We ran r2SCAN meta-GGA on MgB₄ (Pnma, orthorhombic) and found that its electron–phonon contribution to dE_g/dT near 300 K (r2SCAN phonons, no thermal expansion) is -0.157 meV/K.

When MgO is calculated with r2SCAN meta-GGA, the electron–phonon contribution to dE_g/dT near 300 K (r2SCAN phonons, no thermal expansion) is -0.469 meV/K.

When Ag3TaTe3Se (R3m) is calculated with r2SCAN meta-GGA, the electron–phonon contribution to dE_g/dT near 300 K (r2SCAN phonons, no thermal expansion) is -0.297 meV/K.